HfCoNiSi3 [R3m], neutral Si vacancy (next to 3 Co and 1 Ni), 24-atom supercell by r²SCAN+rVV10 → density of states within about 0.4 eV of the Fermi level 0.471 states/eV per atom
Ti3Pd5 [P4/mmm], As at the Ti position (next to 10 Pd and 4 Ti), substituted fraction x = 1/12 by GGA-PBEsol → density of states within about 0.4 eV of the Fermi level 0.828 states/eV per atom
WPt4 [I4/m], (110) facet, film 13.2 angstroms in thickness by PET-MAD-S 1.6 (machine-learned potential) → surface energy 2.35 J/m²
titanium monosilicide [Cmmm], (010) facet, film 6.2 angstroms in thickness by GGA-PBEsol → density of states within about 0.2 eV of the Fermi level 0.780 states/eV per atom
SrRhO6At [P312], neutral H interstitial, 27-atom supercell by WC → net spin moment of the cell 0.997 μB, largest spin moment on one atom 0.254 μB
ordered SnS1.6Se0.4 [P-3m1], Bi at the Sn position (site 1 of 3), substituted fraction x = 1/15 by PET-OMat-S (machine-learned potential) (remark: doubtful: it includes the strain energy of another functional's geometry) → substitution energy 1.13 eV
iridium oxide [P42/mnm], S at the O position, substituted fraction x = 1/16 by mBEEF (remark: doubtful: it includes the strain energy of another functional's geometry) → substitution energy 2.33 eV
CaNiIn4 [Cmcm], (110) surface, 12.7 Å film by r²SCAN+rVV10 → surface energy 1.06 J/m²
iridium, substitutional Mo dopant, substituted fraction x = 1/27 by MACE-MPA-0 (machine-learned potential) → substitution energy -1.17 eV
RhPt3 [R-3m], (11-20) facet, film 8.2 angstroms in thickness by vdW-DF-cx (remark: doubtful: it includes the strain energy of another functional's geometry) → surface energy 2.78 J/m²
Ba3Zn2P4 [C2/m] by GGA-PBEsol → energy of formation -0.88 eV per atom
Ca2MgO3 [P-3m1] by LDA → mean electron mass 0.65 electron masses
CaAu2Al [P63/mmc] by HSE → density of states within about 0.4 eV of the Fermi level 0.291 states/eV per atom
Ti2GaC MAX phase [P63/mmc], Bi substituting for Ti, 1 in 16 by r²SCAN → substitution energy 5.47 eV
AuTlS2 [P4/mbm] by HISS+SOC → calculated band gap 0.99 eV
corundum-type Ti2O3 [R-3c], Pb substituting for Ti, 1 in 16 by PET-OMAD-S (machine-learned potential) → substitution energy 5.40 eV
Ca3Mg2Zn2, (100) surface slab, thickness ≈ 11 Å, indices referred to the ordered cell, Cd substituted for the outermost Mg by HSE → work function 3.23 eV
EuHgPb [P63mc], (10-10) surface, 12.9 Å film by GGA-PBEsol → work function 4.17 eV
Ru6CoAg [P4/mmm], neutral Co vacancy, 32-atom cell, from the pure elements by HSE (remark: doubtful: it includes the strain energy of another functional's geometry) → defect formation energy 2.73 eV
Mg3V2O8 [Cmce], Ga substituting for Mg (site 2 of 2), 1 in 6 by GGA-PBEsol → net spin moment of the cell 1 μB, largest spin moment on one atom 0.231 μB
orthorhombic CaGe2O5, Au at the Ge position (6-fold site), substituted fraction x = 1/8 by r²SCAN → substitution energy 6.52 eV
LaYNiCu [Amm2] by TASK → density of states within about 0.2 eV of the Fermi level 0.739 states/eV per atom
calcium orthogermanate [Fddd], Ga at the Ge position, substituted fraction x = 1/6 by TASK → net spin moment of the cell 1 μB, largest spin moment on one atom 0.179 μB
CsCl-type CaPd by GGA-PBEsol → density of states within about 0.4 eV of the Fermi level 0.380 states/eV per atom